Compound  Space group  Case  Theory  Remark  Electron effective mass [m₀]  lab value
rhombohedral Al3BN6Sc2  R3, rhombohedral  -  HSE06 hybrid DFT  doubtful  1.94  -
monoclinic BrCINPSr2  Pm, monoclinic  in the unit cell of Ba2CPNIBr  HLE17  doubtful  2.54  -
LiAgIn2Se4  I-4  +1% biaxial strain in the (100) plane  AM05  -  0.13  -
monoclinic C7H4I2Se  P2_1/m, monoclinic  -  HSE06+D3(BJ)  -  1.55  -
SiI3F  Pnma  at 4.5 GPa  r2SCAN+D3(BJ)  doubtful  0.73  -
monoclinic C4H2N4S4  C2/c, monoclinic  at p = 3 GPa  rVV10  doubtful: two programs disagree under rVV10  2.16  -
orthorhombic Al2BGaN4  Imm2, orthorhombic  -  DFT (PBEsol)  -  0.30  -
trigonal Bi2Te3  P-3m1, trigonal  (0001) plane strained biaxially by -1%  DFT-LDA  -  0.10  unstrained Bi2Te3 (tetradymite, R-3m): electron mass = 0.58 m_e (density-of-states)
BeZnSnGeP4  Aem2  -  vdW-DF2  -  0.26  -
tetragonal AgBiOSe  P4/nmm, tetragonal  -  r2SCAN meta-GGA  -  0.19  -
monoclinic Al2As5BGaIn  Cm, monoclinic  -  HSE06 hybrid DFT  -  0.33  -
SO2  Aea2  at 2 GPa  rev-vdW-DF2  -  1.96  -